Relaxed structures from a DFT study of interstitial C near the interface of SiO2 on the polar faces of 4H-SiC (model 3)

They can include metastable forms and reference structures, such as a clean host or a free molecule. Learned potentials proposed many of the starting structures, and made any amorphous part.

A periodic cell (C92H8O62Si119, charge -1, net moment 1 μB), relaxed in r2SCAN:
281
Lattice="11.0972 0 0 -0.4268 11.089 0 -0.2774 0.1456 26.3739" pbc="T T T"
C 8.022 0.788 0.643
C 4.114 4.496 0.58
C 3.263 7.483 0.56
C 5.499 9.644 0.647
C 0.028 0.051 0.72
C 5.02 1.524 0.669
C 1.95 2.183 0.72
C 10.119 3.011 0.697
C 7.123 3.761 0.652
C 1.145 5.22 0.713
C 6.303 6.706 0.729
C 9.288 5.965 0.762
C 0.323 8.172 0.76
C 8.499 8.982 0.791
C 2.407 10.409 0.814
Si 9.762 1.263 1.248
Si 3.707 2.75 1.208
Si 2.856 5.738 1.24
Si 6.727 2.025 1.286
Si 0.716 3.496 1.305
Si 8.838 4.24 1.295
Si 5.841 4.98 1.281
Si -0.115 6.454 1.339
Si 8.02 7.201 1.315
Si 5.003 7.938 1.272
Si 2.019 8.656 1.346
Si 7.164 10.183 1.342
Si 4.18 10.883 1.257
Si 10.219 9.444 1.379
Si 1.616 0.544 1.593
C 3.715 2.758 3.135
C 2.877 5.726 3.148
C 9.72 1.276 3.17
C 6.718 2.02 3.173
C 0.738 3.496 3.195
C 8.844 4.234 3.187
C 5.851 4.977 3.168
C -0.106 6.456 3.219
C 8.008 7.213 3.198
C 5.002 7.938 3.167
C 2.031 8.663 3.229
C 7.156 10.162 3.209
C 4.162 10.887 3.169
C 10.166 9.424 3.252
C 1.605 0.543 3.38
Si 6.294 0.297 3.825
Si 8.43 2.507 3.816
Si 5.428 3.253 3.8
Si 2.449 3.995 3.801
Si 10.556 4.731 3.833
Si 7.568 5.473 3.816
Si 4.576 6.212 3.807
Si 1.602 6.94 3.843
Si 6.718 8.431 3.821
Si 3.736 9.166 3.832
Si 8.869 10.653 3.846
Si 3.336 1.046 3.861
Si 0.301 1.792 3.88
Si 9.716 7.693 3.852
Si 0.759 9.884 3.916
C 6.297 0.294 5.714
C 3.323 1.042 5.744
C 8.427 2.51 5.713
C 5.435 3.253 5.7
C 2.454 3.99 5.701
C 10.563 4.73 5.723
C 7.571 5.473 5.712
C 4.582 6.213 5.7
C 1.605 6.944 5.729
C 9.712 7.691 5.738
C 6.722 8.428 5.709
C 3.737 9.171 5.721
C 8.858 10.65 5.732
C 0.309 1.787 5.755
C 0.753 9.899 5.782
Si 6.716 2.021 6.341
Si 8.855 4.239 6.343
Si 5.859 4.982 6.339
Si 2.88 5.709 6.344
Si 5.018 7.936 6.34
Si 1.6 0.554 6.377
Si 9.704 1.284 6.368
Si 3.734 2.768 6.358
Si 0.75 3.51 6.369
Si -0.104 6.454 6.357
Si 8.002 7.198 6.354
Si 2.036 8.666 6.377
Si 10.131 9.418 6.378
Si 7.15 10.148 6.355
Si 4.171 10.892 6.358
C 9.709 1.279 8.243
C 6.714 2.018 8.223
C 3.728 2.764 8.24
C 8.863 4.243 8.222
C 5.857 4.983 8.226
C 2.878 5.704 8.22
C -0.101 6.458 8.232
C 8.008 7.201 8.236
C 5.022 7.934 8.213
C 7.149 10.14 8.243
C 4.168 10.891 8.23
C 1.593 0.559 8.258
C 0.757 3.511 8.258
C 2.033 8.67 8.255
C 10.127 9.427 8.252
Si 7.149 3.752 8.839
Si 10.986 0.053 8.913
Si 8.002 0.78 8.859
Si 4.997 1.529 8.875
Si 2.033 2.277 8.918
Si 10.142 3.004 8.869
Si 4.146 4.482 8.887
Si 1.178 5.241 8.899
Si 9.294 5.974 8.871
Si 6.3 6.713 8.869
Si 3.329 7.414 8.85
Si 0.296 8.185 8.87
Si 8.439 8.916 8.911
Si 5.436 9.652 8.878
Si 2.458 10.421 8.864
C 7.997 0.769 10.731
C 10.145 2.996 10.746
C 7.154 3.754 10.706
C 3.337 7.398 10.708
C 0.287 8.201 10.736
C 2.457 10.437 10.73
C 10.98 0.063 10.824
C 4.987 1.523 10.763
C 2.034 2.279 10.831
C 4.135 4.482 10.781
C 1.174 5.249 10.8
C 9.314 5.979 10.75
C 6.303 6.722 10.754
C 8.454 8.909 10.826
C 5.434 9.648 10.769
Si 2.044 8.674 11.2
Si 6.712 2.017 11.294
Si 8.88 4.251 11.318
Si 5.859 4.989 11.32
Si 1.601 0.535 11.449
Si 9.668 1.294 11.418
Si 0.739 3.526 11.417
Si 8.021 7.157 11.427
Si 4.991 7.928 11.417
Si 7.149 10.134 11.391
Si 4.154 10.869 11.414
Si 3.75 2.772 11.48
Si 2.865 5.724 11.486
Si -0.082 6.498 11.458
Si 10.169 9.433 11.505
C 2.025 8.339 12.881
C 6.709 1.995 13.108
C 8.906 4.257 13.145
C 5.843 4.995 13.142
C 1.593 0.574 13.342
C 9.616 1.309 13.337
C 0.706 3.536 13.297
C 8.02 7.112 13.341
C 4.985 7.906 13.327
C 7.139 10.111 13.269
C 4.178 10.872 13.313
C 2.874 5.654 13.449
C -0.096 6.495 13.371
C 3.781 2.766 13.473
C 10.171 9.464 13.486
Si 6.319 0.329 13.795
Si 0.243 1.813 13.834
Si 3.337 1.008 13.946
Si 8.283 2.657 13.861
Si 5.637 3.302 13.901
Si 10.514 4.792 13.905
Si 7.532 5.274 13.879
Si 4.607 6.147 13.896
Si 6.741 8.345 13.853
Si 9.713 7.685 14.013
Si 8.792 10.667 13.976
Si 2.388 3.928 14.062
Si 1.636 6.982 14.073
Si 3.882 9.211 14.203
C 2.092 8.846 14.255
Si 0.744 10.07 14.306
C 7.164 3.733 15.115
O 6.477 0.527 15.421
O 0.097 1.892 15.448
O 4.818 5.973 15.521
H 9.685 7.653 15.495
O 6.841 8.219 15.481
O 3.354 0.82 15.575
O 10.278 4.908 15.553
O 8.524 10.732 15.618
O 2.021 3.673 15.703
O 1.609 6.676 15.745
O 4.466 9.23 15.766
O 0.718 10.504 15.927
H 7.175 3.727 16.2
Si 0.964 2.699 16.535
Si 7.192 11.129 16.459
Si 5.77 8.721 16.583
Si 2.306 0.276 16.683
Si 4.771 6.06 17.121
Si 10.518 4.891 17.151
Si 1.844 6.604 17.318
O 1.726 1.601 17.43
O 6.543 9.925 17.35
O 7.934 1.265 17.453
O -0.157 3.369 17.496
O 5.421 7.487 17.571
O 3.273 5.952 17.671
O 5.55 4.812 17.781
O 0.666 5.657 17.83
O 2.663 10.587 17.849
O 9.302 5.576 17.988
O 1.736 7.862 18.357
Si 7.63 1.677 18.96
O 7.065 3.186 19.079
Si 5.728 4.087 19.206
Si 9.597 6.292 19.435
O 10.462 7.676 19.463
Si 2.563 10.53 19.452
O 4.471 3.147 19.614
O 6.557 0.678 19.678
Si 0.887 8.21 19.698
O 9.026 1.597 19.781
O 3.833 9.611 19.899
O 1.154 9.813 19.877
O 8.14 6.678 20.003
O 3.06 0.92 20.128
O 5.936 5.22 20.342
O 10.355 5.168 20.346
O 5.864 7.872 20.529
Si 3.859 2.176 20.768
Si 6.745 6.546 20.784
Si 4.765 8.942 21.036
O 1.355 7.579 21.137
Si 6.296 0.602 21.288
Si 9.072 1.679 21.385
O 5.06 1.563 21.672
O 5.571 10.168 21.747
O 2.942 3.053 21.762
O 9.426 3.172 21.846
Si 10.347 4.495 21.807
O 10.148 0.647 21.995
O 7.627 1.213 21.98
O 3.79 8.154 22.046
O 2.823 5.7 22.087
Si 2.46 7.271 22.276
O 0.703 4.161 22.404
O 7.095 6.366 22.363
Si 2.302 4.261 22.61
O 9.645 5.553 22.788
O 8.722 9.634 23.232
Si 8.248 5.99 23.419
Si 9.497 11.046 23.429
O 2.001 7.588 23.841
O -0.133 10.992 24.101
O 2.691 4.195 24.2
O 8.655 7.279 24.288
O 9.029 0.829 24.447
Si 8.042 8.739 24.398
O 7.761 4.91 24.49
O 6.436 8.614 24.495
O 7.136 2.428 24.637
O 5.269 4.129 24.584
O 5.956 11.101 24.64
O 4.075 6.408 24.735
O 3.947 9.113 24.663
Si 3.157 7.73 25.027
Si 3.91 4.825 25.09
Si 7.588 0.99 25.166
Si 6.747 3.872 25.177
Si 5.374 9.674 25.168
Si 0.816 0.384 25.543
O 1.355 1.96 25.672
O 8.527 9.439 25.763
O 1.742 10.544 25.762
H 4.751 1.652 25.944
H 9.872 3.18 25.973
H 0.816 5.361 25.987
H 9.046 6.123 26.048
H 6.043 6.848 26.008
H 0.044 8.329 26.036

A periodic cell (C92H8O62Si119, charge -2), relaxed in r2SCAN:
281
Lattice="11.0972 0 0 -0.4268 11.089 0 -0.2774 0.1456 26.3739" pbc="T T T"
C 4.117 4.506 0.589
C 3.264 7.494 0.571
C 0.025 0.065 0.718
C 8.02 0.797 0.654
C 5.021 1.534 0.677
C 1.949 2.199 0.717
C 10.119 3.024 0.707
C 7.127 3.771 0.663
C 1.146 5.234 0.722
C 6.306 6.715 0.738
C 5.499 9.651 0.654
C 9.29 5.976 0.775
C 0.322 8.185 0.765
C 8.495 8.993 0.795
C 2.404 10.421 0.815
Si 3.707 2.76 1.221
Si 9.761 1.276 1.262
Si 6.727 2.034 1.302
Si 0.717 3.511 1.316
Si 8.842 4.253 1.314
Si 5.844 4.99 1.298
Si 2.857 5.748 1.256
Si 8.021 7.213 1.331
Si 5.006 7.946 1.287
Si 4.178 10.893 1.267
Si -0.112 6.469 1.356
Si 2.017 8.67 1.36
Si 10.213 9.456 1.381
Si 7.162 10.191 1.359
Si 1.616 0.564 1.59
C 3.715 2.767 3.143
C 9.716 1.287 3.177
C 6.717 2.028 3.183
C 0.738 3.514 3.201
C 8.847 4.246 3.199
C 5.855 4.985 3.179
C 2.88 5.737 3.157
C -0.103 6.473 3.231
C 8.01 7.225 3.211
C 5.004 7.943 3.174
C 2.025 8.681 3.238
C 10.152 9.438 3.242
C 7.15 10.17 3.221
C 4.158 10.895 3.172
C 1.601 0.571 3.367
Si 6.288 0.303 3.842
Si 8.429 2.519 3.831
Si 5.428 3.26 3.814
Si 2.45 4.006 3.819
Si 7.572 5.483 3.834
Si 4.58 6.218 3.824
Si 6.716 8.438 3.844
Si 3.74 9.172 3.845
Si 3.33 1.052 3.872
Si 0.297 1.813 3.892
Si 10.56 4.75 3.853
Si 1.607 6.95 3.864
Si 9.721 7.711 3.871
Si 0.734 9.92 3.9
Si 8.862 10.664 3.865
C 6.284 0.296 5.726
C 8.424 2.523 5.723
C 5.436 3.254 5.709
C 2.459 3.997 5.714
C 10.57 4.757 5.736
C 7.579 5.481 5.724
C 4.595 6.207 5.712
C 1.623 6.954 5.748
C 6.718 8.427 5.73
C 3.743 9.164 5.725
C 0.703 9.96 5.73
C 8.842 10.661 5.748
C 3.314 1.041 5.75
C 0.298 1.818 5.761
C 9.721 7.711 5.753
Si 1.987 8.734 6.319
Si 1.579 0.581 6.394
Si 9.698 1.295 6.382
Si 6.715 2.018 6.351
Si 3.734 2.761 6.368
Si 0.751 3.536 6.39
Si 8.868 4.252 6.357
Si 5.872 4.977 6.356
Si 2.905 5.713 6.378
Si -0.086 6.486 6.39
Si 8.016 7.207 6.372
Si 5.012 7.919 6.377
Si 10.124 9.437 6.42
Si 7.136 10.15 6.378
Si 4.154 10.88 6.379
C 1.716 9.044 8.045
C 6.717 2.003 8.229
C 3.747 2.713 8.244
C 8.885 4.251 8.235
C 5.895 4.951 8.24
C 2.961 5.592 8.243
C 8.051 7.191 8.249
C 4.147 10.856 8.249
C 1.544 0.676 8.273
C 9.694 1.296 8.254
C 0.762 3.569 8.274
C -0.065 6.49 8.256
C 5.091 7.865 8.251
C 10.054 9.45 8.297
C 7.105 10.13 8.26
Si 7.179 3.73 8.843
Si 10.965 0.067 8.924
Si 7.995 0.764 8.863
Si 5.006 1.485 8.876
Si 2.02 2.33 8.921
Si 10.159 3.015 8.875
Si 4.196 4.393 8.893
Si 1.227 5.293 8.925
Si 9.341 5.983 8.881
Si 6.377 6.677 8.879
Si 0.314 8.224 8.929
Si 8.409 8.926 8.927
Si 5.4 9.607 8.902
Si 2.387 10.513 8.857
Si 3.561 7.145 9.078
C 2.263 8.234 9.139
C 8.003 0.749 10.738
C 7.184 3.727 10.708
C 10.976 0.065 10.845
C 5.009 1.49 10.76
C 2.045 2.292 10.835
C 10.163 2.988 10.757
C 4.182 4.412 10.794
C 1.212 5.251 10.832
C 9.347 5.965 10.769
C 6.376 6.677 10.764
C 8.436 8.899 10.845
C 5.427 9.605 10.791
C 2.437 10.464 10.764
C 0.245 8.224 10.871
C 3.481 7.235 10.986
Si 2.105 8.598 10.96
Si 6.727 1.996 11.289
Si 8.9 4.239 11.318
Si 5.896 4.955 11.321
Si 1.603 0.549 11.449
Si 9.672 1.284 11.424
Si 0.755 3.523 11.421
Si 8.06 7.143 11.448
Si 7.14 10.118 11.399
Si 4.143 10.85 11.394
Si 3.774 2.729 11.477
Si -0.062 6.499 11.467
Si 5.095 7.867 11.478
Si 10.136 9.439 11.541
Si 2.92 5.614 11.559
C 6.726 1.983 13.103
C 8.926 4.248 13.148
C 5.871 4.972 13.143
C 1.609 0.575 13.338
C 0.723 3.508 13.312
C 5.077 7.872 13.344
C 7.148 10.105 13.284
C 4.189 10.86 13.285
C 9.621 1.296 13.352
C -0.041 6.486 13.388
C 8.053 7.102 13.387
C 3.803 2.753 13.474
C 2.883 5.633 13.508
C 2.106 8.705 13.533
C 10.156 9.464 13.505
Si 6.316 0.316 13.777
Si 0.25 1.778 13.845
Si 3.362 0.996 13.927
Si 8.298 2.643 13.86
Si 5.658 3.283 13.901
Si 10.542 4.766 13.892
Si 7.555 5.258 13.893
Si 4.652 6.129 13.895
Si 6.775 8.347 13.891
Si 1.672 7.006 14.05
Si 9.745 7.681 14.026
Si 3.835 9.134 13.99
Si 8.791 10.662 14.009
Si 2.401 3.891 14.081
Si 0.843 9.948 14.07
C 7.183 3.713 15.12
O 6.425 0.547 15.402
O 0.08 1.843 15.463
O 10.274 4.852 15.541
O 4.89 5.93 15.516
H 9.735 7.641 15.512
O 6.78 8.265 15.527
O 3.411 0.83 15.562
O 4.276 9.141 15.639
O 2.044 3.603 15.723
O 1.721 7.069 15.727
O 0.968 10.253 15.747
O 8.46 10.718 15.652
H 7.194 3.704 16.206
Si 0.993 2.612 16.538
Si 5.594 8.75 16.519
Si 7.103 11.119 16.454
Si 2.376 0.15 16.597
Si 10.542 4.859 17.126
Si 4.75 6.057 17.101
Si 1.874 6.695 17.273
O 6.329 9.966 17.318
O 1.687 1.422 17.372
O 7.878 1.237 17.466
O -0.043 3.375 17.529
O 5.27 7.533 17.547
O 3.227 5.878 17.565
O 0.644 5.769 17.656
O 5.552 4.862 17.829
O 2.722 10.522 17.821
O 9.332 5.494 18.018
O 1.822 7.836 18.433
Si 7.595 1.665 18.968
O 7.048 3.181 19.086
Si 5.729 4.103 19.232
Si 9.629 6.261 19.436
O 10.496 7.65 19.444
Si 2.579 10.523 19.423
O 4.467 3.168 19.639
O 6.523 0.675 19.699
Si 0.907 8.211 19.719
O 8.995 1.585 19.784
O 3.833 9.612 19.93
O 1.157 9.822 19.851
O 8.172 6.654 20.008
O 3.067 0.926 20.08
O 5.959 5.218 20.383
O 10.415 5.168 20.362
O 5.893 7.878 20.521
Si 3.847 2.172 20.766
Si 6.772 6.551 20.794
Si 4.777 8.93 21.045
O 1.348 7.618 21.178
Si 6.276 0.597 21.309
Si 9.049 1.684 21.387
O 5.027 1.544 21.687
O 2.917 3.04 21.759
O 9.405 3.184 21.83
Si 10.352 4.488 21.822
O 5.574 10.157 21.767
O 10.128 0.658 21.998
O 7.604 1.227 21.989
O 3.817 8.11 22.044
O 2.782 5.69 22.088
Si 2.463 7.269 22.297
O 0.689 4.125 22.447
O 7.116 6.397 22.373
Si 2.292 4.245 22.627
O 9.65 5.56 22.786
O 8.724 9.64 23.235
Si 8.26 6.001 23.433
Si 9.491 11.056 23.438
O 2.007 7.597 23.854
O -0.136 11.013 24.099
O 2.707 4.188 24.206
O 8.666 7.288 24.301
O 9.02 0.84 24.447
Si 8.04 8.746 24.404
O 7.77 4.91 24.488
O 6.434 8.617 24.491
O 7.13 2.434 24.647
O 5.279 4.147 24.59
O 5.957 11.104 24.644
O 4.069 6.412 24.737
O 3.951 9.117 24.665
Si 3.161 7.738 25.047
Si 3.916 4.831 25.105
Si 7.583 0.997 25.182
Si 6.753 3.881 25.192
Si 5.376 9.678 25.179
Si 0.813 0.401 25.546
O 1.352 1.978 25.665
O 8.512 9.457 25.764
O 1.739 10.559 25.76
H 4.753 1.664 25.952
H 9.87 3.194 25.982
H 0.816 5.38 25.997
H 6.049 6.853 26.017
H 0.047 8.337 26.041
H 9.051 6.133 26.062

A periodic cell (C92H8O62Si119, charge -2), relaxed in r2SCAN:
281
Lattice="11.0972 0 0 -0.4268 11.089 0 -0.2774 0.1456 26.3739" pbc="T T T"
C 4.114 4.487 0.594
C 3.266 7.475 0.577
C 0.031 0.042 0.724
C 8.022 0.78 0.655
C 5.018 1.514 0.68
C 1.954 2.172 0.724
C 10.12 3 0.698
C 7.118 3.753 0.654
C 1.146 5.211 0.721
C 6.303 6.699 0.739
C 5.502 9.636 0.661
C 9.289 5.957 0.767
C 0.325 8.162 0.771
C 8.503 8.976 0.803
C 2.408 10.398 0.821
Si 3.707 2.741 1.228
Si 9.765 1.254 1.262
Si 6.724 2.017 1.299
Si 0.721 3.483 1.309
Si 8.835 4.23 1.295
Si 5.84 4.973 1.298
Si 2.854 5.729 1.261
Si 8.021 7.194 1.328
Si 5.006 7.931 1.294
Si 4.179 10.875 1.275
Si -0.113 6.445 1.355
Si 2.019 8.649 1.366
Si 10.224 9.437 1.393
Si 7.167 10.175 1.362
Si 1.619 0.535 1.604
C 9.723 1.262 3.176
C 6.713 2.008 3.178
C 3.713 2.75 3.15
C 0.744 3.476 3.188
C 8.833 4.217 3.173
C 5.848 4.97 3.178
C 2.874 5.72 3.163
C -0.109 6.442 3.23
C 8.006 7.206 3.205
C 5.001 7.931 3.18
C 2.032 8.656 3.242
C 7.158 10.152 3.224
C 4.161 10.877 3.182
C 10.172 9.418 3.259
C 1.61 0.531 3.389
Si 6.293 0.285 3.843
Si 8.427 2.491 3.819
Si 5.427 3.245 3.816
Si 2.445 3.99 3.822
Si 10.548 4.697 3.817
Si 7.569 5.463 3.825
Si 4.574 6.206 3.829
Si 6.715 8.421 3.843
Si 3.336 1.038 3.883
Si 0.305 1.779 3.898
Si 1.601 6.937 3.868
Si 9.715 7.691 3.864
Si 3.736 9.158 3.857
Si 0.761 9.877 3.938
Si 8.874 10.64 3.867
C 6.297 0.279 5.727
C 8.419 2.481 5.703
C 5.435 3.246 5.709
C 2.449 3.991 5.719
C 10.542 4.665 5.667
C 7.57 5.464 5.713
C 4.576 6.21 5.714
C 9.713 7.695 5.738
C 6.713 8.418 5.728
C 3.736 9.168 5.741
C 3.326 1.038 5.765
C 0.316 1.766 5.769
C 1.596 6.95 5.752
C 0.758 9.899 5.801
C 8.867 10.633 5.752
Si 6.714 2.005 6.348
Si 8.844 4.206 6.337
Si 5.857 4.98 6.349
Si -0.133 6.383 6.301
Si 1.607 0.544 6.416
Si 9.707 1.273 6.38
Si 3.731 2.771 6.375
Si 0.744 3.494 6.396
Si 2.868 5.716 6.378
Si 8.009 7.194 6.361
Si 5.004 7.929 6.378
Si 2.034 8.678 6.418
Si 10.152 9.407 6.42
Si 7.158 10.134 6.375
Si 4.173 10.887 6.387
C -0.272 6.024 8.034
C 6.704 1.993 8.225
C 8.782 4.147 8.202
C 5.853 4.983 8.23
C 2.876 5.727 8.243
C 8.006 7.206 8.233
C 1.622 0.549 8.306
C 9.703 1.293 8.251
C 3.736 2.772 8.253
C 0.781 3.44 8.272
C 4.992 7.933 8.263
C 2.115 8.794 8.275
C 10.151 9.497 8.298
C 7.172 10.126 8.26
C 4.202 10.918 8.262
Si 7.118 3.714 8.834
Si 9.205 5.865 8.803
Si 10.981 0.11 8.94
Si 8.009 0.776 8.867
Si 5.012 1.544 8.877
Si 2.042 2.267 8.929
Si 10.143 3.006 8.87
Si 4.138 4.502 8.884
Si 1.172 5.229 8.909
Si 6.3 6.72 8.868
Si 3.25 7.45 8.935
Si 8.484 8.904 8.935
Si 5.455 9.653 8.89
Si 2.52 10.456 8.925
C 0.239 6.878 9.12
Si 0.459 8.556 9.11
C 8.007 0.775 10.745
C 7.155 3.751 10.698
C 9.255 5.954 10.696
C 6.314 6.728 10.747
C 5.009 1.551 10.762
C 2.055 2.281 10.84
C 10.145 3.006 10.758
C 4.151 4.503 10.779
C 1.213 5.147 10.832
C 5.453 9.657 10.78
C 2.496 10.444 10.828
C 10.979 0.115 10.862
Si -0.045 6.565 10.927
C 3.277 7.449 10.852
C 8.481 8.915 10.853
C 0.394 8.432 11.026
Si 6.729 2.032 11.295
Si 8.881 4.261 11.31
Si 5.876 4.995 11.305
Si 9.668 1.326 11.443
Si 0.743 3.503 11.446
Si 8.045 7.154 11.427
Si 5.015 7.922 11.398
Si 7.169 10.14 11.4
Si 4.195 10.915 11.405
Si 1.62 0.571 11.457
Si 3.764 2.794 11.466
Si 2.848 5.7 11.482
Si 2.09 8.758 11.578
Si 10.152 9.508 11.603
C 6.731 2.018 13.109
C 8.918 4.282 13.13
C 5.864 5.008 13.126
C 1.616 0.608 13.349
C 0.71 3.526 13.326
C 5.039 7.9 13.284
C 7.153 10.129 13.286
C 4.21 10.907 13.291
C 9.618 1.329 13.385
C 2.872 5.696 13.445
C 8.047 7.127 13.359
C 3.801 2.802 13.455
C -0.035 6.531 13.528
C 2.12 8.763 13.496
C 10.15 9.505 13.551
Si 6.336 0.356 13.784
Si 6.761 8.359 13.849
Si 3.373 1.046 13.924
Si 0.248 1.82 13.878
Si 8.3 2.693 13.869
Si 5.657 3.324 13.894
Si 10.534 4.823 13.883
Si 7.552 5.293 13.871
Si 4.631 6.153 13.866
Si 2.394 3.943 14.04
Si 3.876 9.186 13.995
Si 8.786 10.691 14.037
Si 1.647 7.017 14.064
Si 9.74 7.694 14.056
Si 0.817 10.015 14.102
C 7.169 3.759 15.113
O 6.43 0.565 15.411
O 0.129 1.871 15.505
O 10.152 4.725 15.533
O 4.839 5.94 15.491
H 9.569 7.744 15.54
O 6.724 8.252 15.485
O 3.443 0.866 15.556
O 4.265 9.186 15.629
O 2.087 3.665 15.693
O 1.954 7.26 15.707
O 8.454 10.724 15.676
O 1.017 10.277 15.759
H 7.185 3.761 16.198
Si 1.06 2.679 16.541
Si 5.573 8.746 16.506
Si 7.094 11.12 16.468
Si 2.418 0.197 16.607
Si 10.524 4.888 17.079
Si 4.702 6.043 17.08
Si 1.9 6.769 17.229
O 6.319 9.95 17.31
O 1.757 1.485 17.375
O 0.55 5.969 17.4
O 7.864 1.232 17.485
O 5.213 7.529 17.521
O 0.092 3.485 17.563
O 3.182 5.847 17.563
O 5.521 4.86 17.811
O 2.74 10.544 17.829
O 9.341 5.463 18.047
O 1.855 7.831 18.463
Si 7.58 1.673 18.981
O 7.032 3.188 19.081
Si 5.712 4.112 19.221
Si 9.638 6.253 19.447
O 10.513 7.638 19.445
Si 2.582 10.528 19.431
O 4.457 3.176 19.647
O 6.51 0.681 19.713
Si 0.917 8.212 19.728
O 8.982 1.591 19.793
O 1.156 9.827 19.844
O 3.83 9.612 19.94
O 8.184 6.654 20.02
O 3.068 0.927 20.094
O 5.952 5.237 20.36
O 10.438 5.169 20.375
O 5.905 7.893 20.517
Si 3.843 2.178 20.776
Si 6.774 6.558 20.789
Si 4.779 8.929 21.051
O 1.351 7.633 21.193
Si 6.268 0.6 21.324
Si 9.045 1.68 21.397
O 5.024 1.555 21.701
O 2.908 3.039 21.768
O 9.402 3.18 21.835
Si 10.351 4.483 21.831
O 5.564 10.16 21.779
O 10.125 0.652 22.003
O 7.601 1.223 22.001
O 3.828 8.094 22.047
O 2.771 5.684 22.093
Si 2.466 7.266 22.305
O 7.104 6.393 22.371
O 0.68 4.117 22.467
Si 2.282 4.242 22.638
O 9.637 5.554 22.786
O 8.729 9.628 23.241
Si 8.246 5.993 23.432
Si 9.495 11.045 23.442
O 2.012 7.591 23.862
O -0.131 10.998 24.102
O 2.694 4.182 24.216
O 8.662 7.275 24.303
Si 8.047 8.736 24.412
O 9.024 0.826 24.453
O 7.749 4.902 24.482
O 6.441 8.609 24.502
O 7.134 2.42 24.643
O 5.264 4.119 24.587
O 5.956 11.093 24.65
O 4.071 6.395 24.743
O 3.957 9.101 24.672
Si 3.91 4.815 25.111
Si 3.165 7.723 25.055
Si 7.585 0.984 25.185
Si 6.741 3.863 25.186
Si 5.379 9.666 25.187
Si 0.821 0.374 25.553
O 1.368 1.946 25.673
O 8.527 9.44 25.773
O 1.743 10.528 25.766
H 4.742 1.642 25.955
H 9.875 3.162 25.973
H 0.82 5.36 25.995
H 6.041 6.84 26.019
H 0.051 8.321 26.047
H 9.053 6.122 26.054
